First-principles data

1. monoclinic Ti3Si5Ge (C2): r²SCAN mean distance from Si to its 10 nearest neighbours 2.675 Å, mean distance from Ge to its 10 nearest neighbours 2.688 Å
2. Co8Si3Ge (Pm): PBEsol mean distance from Si to its 10 nearest neighbours 2.386 Å, mean distance from Ge to its 10 nearest neighbours 2.410 Å